First-principles data

Within HISS, V_O in amorphous In-Zn-O (In:Zn = 1:5 at. ratio) (model 1 (150 atoms/cell), Fermi level at EC, reservoir ½O2) (remark: a learned potential made the glass; not checked against measurements; the highest saddle's energy is only estimated; corrected for the glass's own relaxation) is found to have a formation plus migration energy for long-range diffusion, from the lowest-energy site, charge state +2 of 4.02 eV.